1. As vacancy complexed with H near the interface of coherently strained In0.5Ga0.5As on InP(001), 0.8 Å into the In0.5Ga0.5As from interface 1: r²SCAN (remark: one site in one model; not checked against measurements) E_bind(H) referenced to H interstitial 8.9 Å deep in In0.5Ga0.5As, E_F at valence-band maximum of In0.5Ga0.5As, positive for binding 0.88 eV, H trapping energy relative to the H interstitial 8.9 Å into In0.5Ga0.5As (positive = bound), E_F at the gap center of In0.5Ga0.5As 1.07 eV, binding energy of H (positive for bound) referenced to the H interstitial 8.9 Å deep in In0.5Ga0.5As, E_F at the conduction-band minimum of In0.5Ga0.5As 1.25 eV